DFT results

BeAl2Se4 in Fd-3m by DFT (PBEsol) → dω/dP of the highest-frequency Γ-point mode 8.41 cm⁻¹ per GPa, Gruneisen parameter of the highest-frequency Gamma-point phonon 1.42, pressure coefficient of the highest-frequency Raman mode 11.72 cm⁻¹ per GPa, lowest Grüneisen coefficient of Brillouin-zone-centre vibrations with frequencies exceeding 50 cm⁻¹ -0.49, bulk modulus under hydrostatic pressure 78 GPa, maximum zone-center phonon frequency without the nonanalytic correction 461 cm^-1